RPBE run on a Si dangling bond (backed by three O) near the interface of SiO2 on Si0.75Ge0.25(001) strained to Si, 3.6 Å into the amorphous SiO2 from interface 2, total charge 0, reaction: Si-Cl + H2O → Si-OH + HCl (remark: one path at one site in one model; the reactants have a lower arrangement; not checked against measurements) finished: energy of the initial state relative to the neutral passivated site alone and H2O in the gas = 0.57 eV